Simulation summary

amorphous In-Ga-Zn oxide (In:Ga:Zn = 2:2:1), O atom (bonded to 2 In and 1 Zn; 1.62 Å from the defect) at interstitial H (charge -1; as a hydroxyl; nearest metals Ga at 2.3 Å, In at 2.5 Å, In at 2.7 Å, In at 2.9 Å and Zn at 3.2 Å) by LAK on r2SCAN geometries (remark: such values missed their lab check; a learned potential made the glass; metals trap two of the electrons, and in HSE06 such forms are almost never as stable as charge +1) => ¹⁷O quadrupolar coupling constant C_Q 4.00 MHz
coherently strained V on Pd(110), 3 ML by r2SCAN+rVV10 (remark: the slab's magnetism may be an artefact) => work function 4.05 eV, shortest adlayer–Pd(substrate) interatomic distance, first adlayer 2.57 Å, net Bader charge per atom of the first layer 0.65 e, magnitude of the Hirshfeld spin population N↑ − N↓ per atom in the top layer 2.03 μB, d-band center of the topmost atomic layer (EF = 0) 0.78 eV
cubic Laves phase Al2Lu by r2SCAN (remark: not checked against measurements) => ballistic conductance per unit area across the (001) plane 0.519 ×10¹⁵ S/m², ballistic conductance per unit area across the (110) plane 0.533 ×10¹⁵ S/m², ballistic conductance per unit area across the (111) plane 0.539 ×10¹⁵ S/m², average Sharvin conductance per unit area over all plane orientations 0.532 ×10¹⁵ S/m²
pristine tungsten (110) substrate, surface W atom (bonded to 10 W, and to Mo and Cl of the adsorbate; level with the adsorbate-free surface's top heavy atom; one of 2 alike) beside the adsorbed product of the step MoCl5 → MoCl4* + Cl*, adsorbed at an areal density of 0.88/nm² by r2SCAN on r2SCAN+rVV10 geometries (remark: the product may have lower forms) => Q_Bader of W (ground state) 0.20 e, Bader charge of W with the core hole (hole charge included) -0.39 e
(001)-oriented TiO2/ZrO2 superlattice in the rutile structure, 1 and 1 cation planes in turn, stress-free, space group Cmc21 by r2SCAN+rVV10 (remark: not checked against measurements) => fraction of O character at the top of the valence band 0.99, Ti weight at the conduction band minimum (CBM) 0.80, Zr weight at the conduction band minimum (CBM) 0.13, O weight at the conduction band minimum (CBM) 0.07
M-phase (P21/c) HfO2 (010) film with 6 layers of metal ions and vacuum on both sides, both in-plane lattice parameters strained by -3%, bare faces by r2SCAN+rVV10 (remark: this method missed its lab check) => expansion (+) or contraction (−) of the 1–2 cation layer spacing relative to bulk (numbering starts at the outermost layer, both faces averaged) -7.3 %, expansion (+) or contraction (−) of the 2–3 cation layer spacing relative to bulk (numbering starts at the outermost layer, both faces averaged) 2.0 %, expansion (+) or contraction (−) of the 3–4 cation layer spacing relative to bulk (numbering starts at the outermost layer, both faces averaged) -0.5 %
aqueous cleavage of the Ge-Ge bond of GeH2(GeH3)-GeH3 (a cluster model of germanium) by F⁻ with NH4⁺, 1 M pre-complexed etchant, +3 explicit H2O, direct reaction, no adduct formed by ωB97M-V/C-PCM//B3LYP-D4 (remark: this method missed its lab check; ωB97M-V's barriers for Ge and SiGe are far above those from measured etch rates) => Gibbs free energy of activation ΔG‡ at 25 °C for the greatest climb from the reactants or any previously reached minimum 150.8 kJ/mol, log₁₀(k_TST/s⁻¹) per bond (25 °C, [preassociated etchant] = 1 M) -13.6
clean (0001) surface of ruthenium, reaction MoCl5 → MoCl5* (between the inhibitors) at a full inhibitor layer of ethanol (bound by EtOH → C2H5O* + ½ H2; 5.7 per nm²), simulation cell cross-section 1.57 nm² by rev-vdW-DF2//r2SCAN+rVV10 (remark: not checked against measurements; the inhibitors move aside, over an unknown barrier) => reaction energy with the products still adsorbed, referenced to the separated reactants -2.26 eV
gaseous ReMe⁺, sextet, cation of: methylrhenium by ωB97M-V//ωB97X-D3(BJ) => Eel(doublet) − Eel(sextet) 0.55 eV
splitting of surface-bound SiI2OC(CH3)(CHC(CH3)(O)) into surface-bound acac and SiI2 fragments on the CoSi2(111) slab terminated by silicon, acac: acetylacetonate by harmonic transition-state theory on r2SCAN+rVV10//rev-vdW-DF2 (remark: the same calculation in rev-vdW-DF2 missed its lab check on barriers) => log10 of the rate constant of the forward reaction in s⁻¹ at 200 °C 4.5, log10 of the rate constant of the forward reaction in s⁻¹ at 300 °C 6.3, log10 of the rate constant of the forward reaction in s⁻¹ at 400 °C 7.5, base-10 logarithm of the per-site reverse rate constant in s⁻¹ at 300 °C and unit coverages 9.7
isolated neutral B–Hf atom pair, for the lowest-energy unrestricted determinant found by scalar-relativistic r2SCAN => net unpaired electron count at an internuclear distance of 0.45 Å 1, net unpaired electron count at an internuclear distance of 0.5 Å 1, net unpaired electron count at an internuclear distance of 0.6 Å 1, net unpaired electron count at an internuclear distance of 0.7 Å 1, net unpaired electron count at an internuclear distance of 0.8 Å 1, net unpaired electron count at an internuclear distance of 0.9 Å 1
acid hydrolysis of the B-O bond in B(OH)2-OSi(OH)3 (a borosilicate glass cluster model) with H3O⁺ in aqueous solution, explicit solvation by 3 further H2O, 1 mol dm⁻³ etchant, by an associative mechanism by ωB97M-V/SMD//B3LYP-D4 (remark: this method missed its lab check; the change with temperature is unreliable; probably too high, as the hydronium must stay beside the bond) => Gibbs free energy of activation ΔG‡ at 80 °C for the greatest climb from the reactants or any previously reached minimum 87.3 kJ/mol, per-bond log10 TST rate (rate in s⁻¹) for 1 M etchant at T = 80 °C -0.1, Gibbs free energy of activation ΔG‡ at 160 °C for the greatest climb from the reactants or any previously reached minimum 104.4 kJ/mol, per-bond log10 TST rate (rate in s⁻¹) for 1 M etchant at T = 160 °C 0.4
the reaction CH3CHCHCCH* → CH3CCHCCH* + H* on Mo(321) by RPBE//rev-vdW-DF2 => energy barrier for the surface reaction from the adsorbed initial state 0.51 eV, apparent activation energy relative to the gas-phase reactant -2.53 eV
hydroxylated α-cristobalite SiO2(101) (4.9 OH/nm², single silanols), etch step (*O)Si(CH3)3 + HF(g) + NH3(g) → *OH + NH3(g) + SiF(CH3)3(g) (HF breaking the last Si-O back bond, with NH3 as the proton's relay), supercell cross-section 1.63 nm² by r2SCAN+rVV10 (remark: other bonds change too; the saddle covers only a later part of the step) => change in zero-point energy from the adsorbed reactant to the transition state 0.03 eV, ZPE correction to ETS (referenced to the separated reactants) 0.23 eV
additional rhodium atom in the amorphous Si3N4 matrix, total charge +2, EF halfway between the band edges, sample mean over cells with the metal at each cell's lowest-energy site by r2SCAN (remark: not checked against measurements; a learned potential made the glass; the guest binds to a flaw of the glass in some cells) => insertion energy relative to bulk Rh 3.62 eV, insertion energy relative to an isolated Rh atom -1.79 eV
gas-phase electron–WF5(NCO) collision process yielding the WF4(NCO)⁺ fragment ion, a neutral F atom and 2 free electrons by B2GP-PLYP-D3(BJ)//ωB97X-D3(BJ) (remark: not checked against measurements) => 0 K thermochemical threshold energy 13.16 eV
crystalline SiH3I, 4 formula units per primitive cell of the P21/c molecular crystal by rev-vdW-DF2 (remark: this method missed its lab check on differences between like compounds; this functional's sublimation energies depend on the pseudopotentials) => sublimation energy excluding zero-point and thermal contributions 48.3 kJ/mol, molar enthalpy of sublimation at T = 298 K 43.6 kJ/mol, cohesive energy of the crystal relative to unrelaxed molecules 49.9 kJ/mol, energy change on relaxing an isolated molecule from its crystal geometry -1.7 kJ/mol
amorphous In2O3, O atom (bonded to 3 In; 3.95 Å from the defect) (the higher in shift of 2 such) at interstitial H (charge +1; as a hydroxyl; nearest metals In at 2.6 Å, In at 2.6 Å, In at 2.7 Å, In at 3.1 Å and In at 3.3 Å) by r2SCAN (remark: not checked against measurements; a learned potential made the glass; without the cell's charged background, about 0.2 eV higher per unit of positive charge; with the core hole its sign may differ) => initial-state ΔBE(O 1s) vs. the O mean in the defect-free film 0.02 eV, initial-state contribution to the O 1s binding energy shift, referenced to the same atom with no defect present -0.09 eV
gas-phase dissociation HiPr-amd → (CH3)2CHNC(CH3)NH + iPr, parent molecule: N,N'-diisopropylacetamidine by r2SCAN-D4//ωB97X-D3(BJ) (remark: not checked against measurements) => 0 K bond dissociation energy 3.01 eV
gas-phase DEA reaction AlCl3(NH3) + e⁻ → AlCl2(NH3) + Cl⁻ by ωB97M-V//ωB97X-D3(BJ) (remark: not checked against measurements) => 0 K thermochemical threshold energy 1.87 eV
gas-phase reaction HfMeCl3 → HfMeCl2 + Cl by a collision-limit estimate on ωB97M-V//PBE0-D3(BJ) (remark: not checked against measurements) => log10 of the upper limit to the high-pressure-limit rate constant (s⁻¹) at 200 °C -39.9, log10 of the upper limit to the high-pressure-limit rate constant (s⁻¹) at 300 °C -29.9, log10 of the upper limit to the high-pressure-limit rate constant (s⁻¹) at 400 °C -22.9
reaction 3 Ir(CH2CHCH2)3(g) + 10 SiH2I2(g) → Ir3Si5(s) + 5 SiI4(g) + 9 CH3CHCH2(g) + 11/2 H2(g) by ωB97M-V with measured sublimation enthalpies and rev-vdW-DF2's formation energy of the solid (remark: this method missed its lab check) => 298 K reaction enthalpy -11.51 eV
otherwise H-covered 4H-SiC(0001) with bilayer steps, reaction SiH4(g) → SiH3* + H* (dissociative adsorption) at two neighbouring atoms of a step's edge (bare C and bare C), 2.62 nm² cell by r2SCAN+rVV10 => d_Si-C (new bond, final state) 1.91 Å, d_H-C (new bond, final state) 1.10 Å
Si(nPr)Cl3 adsorbed on amorphous Al2O3 with 7.2 OH per nm², adsorbed as the whole molecule, 0.90 per square nanometre by ωB97M-V//r2SCAN+rVV10 (remark: not checked against measurements; one small patch, and a learned potential made the glass; the surface is metastable, as it has a lower form; at best metastable, as a reacted form is lower in r2SCAN+rVV10; a bond of the surface opens) => E_slab+ads − E_slab − E_ads,free -1.09 eV
gaseous SiFI3, name: fluorotriiodosilane by r2SCAN-D4//ωB97X-D3(BJ) (remark: this method's mean absolute error is over its lab check's limit) => ionization energy without geometry relaxation 9.09 eV
InGaZnO4 (amorphous), O atom (bonded to 1 In and 2 Ga at 1.84 to 2.12 Å), pristine, quenched model 3 by r2SCAN (remark: such values missed their lab check; a learned potential made the glass) => ¹⁷O quadrupolar coupling constant C_Q 5.44 MHz, asymmetry parameter η of the electric field gradient tensor 0.62
gas-phase dissociation MoCpH(CO)3 → MoH(CO)3 + Cp by B2GP-PLYP-D3(BJ)//ωB97X-D3(BJ) (remark: not checked against measurements) => 0 K bond dissociation energy 5.35 eV
short-circuited Ag(001)/BaTiO3(001)/Ag(001) capacitor with a tetragonal P4mm film, 17 cation planes thick, ending in TiO2, fcc Ag strained to fit the film, abrupt single-domain model, planes counted from the interface that the polarization points away from by r2SCAN+rVV10 (remark: not checked against measurements) => out-of-plane polar cation–anion displacement in cation layer 7 0.12 Å, out-of-plane polar cation–anion displacement in cation layer 8 0.09 Å, out-of-plane polar cation–anion displacement in cation layer 9 0.10 Å, out-of-plane polar cation–anion displacement in cation layer 10 0.07 Å, out-of-plane polar cation–anion displacement in cation layer 11 0.06 Å, out-of-plane polar cation–anion displacement in cation layer 12 0.02 Å
reaction Ti(CH3)2Cp2(g) + 3 Al(CH3)3(g) + 13/2 H2(g) → Al3Ti(s) + 2 CpH(g) + 11 CH4(g) by RPBE//rev-vdW-DF2 (remark: this method missed its lab check, putting depositions too far uphill) => E_elec(products) − E_elec(reactants) -8.20 eV, free energy of reaction, ΔGr, at 200 °C and a partial pressure of 1 bar for each gas -8.06 eV, free energy of reaction, ΔGr, at 300 °C and a partial pressure of 1 bar for each gas -8.24 eV, free energy of reaction, ΔGr, at 400 °C and a partial pressure of 1 bar for each gas -8.36 eV
gaseous Ni(O)H, name: hydridooxonickel by r2SCAN-D4//ωB97X-D3(BJ) (remark: not checked against measurements) => VDE of the anion 2.79 eV
a-BN with sp² hybridization, reaction B-N + HF → B-F + H-N of one molecule with one B-N bond, one bond selected for low ETS, r = 1.48 Å, CN(attacked B) = 3 N, CN(leaving N) = 3 B, θ(B–N–B) = 102° and 143° relative to the bond by transition-state theory on r2SCAN+rVV10 (remark: not checked against measurements; the glass is a bond-switching model; the highest of 2 saddles; the H passes by way of another atom; no tunnelling or back reaction) => lg A at 900 °C (prefactor A in s⁻¹, incl. ZPVE contribution) 12.1
a free-standing (100) film of 7 cation layers cut from polar orthorhombic (Pca21) Hf0.5Zr0.5O2, polar axis c, Hf and Zr in alternate planes, bare by r2SCAN+rVV10 (remark: not checked against measurements) => ECoN in cation layer 1 (numbered from the positive face of the polarization) 4.8, ECoN in cation layer 2 (numbered from the positive face of the polarization) 6.2, ECoN in cation layer 3 (numbered from the positive face of the polarization) 6.5, ECoN in cation layer 4 (numbered from the positive face of the polarization) 6.6, ECoN in cation layer 5 (numbered from the positive face of the polarization) 6.6, ECoN in cation layer 6 (numbered from the positive face of the polarization) 6.2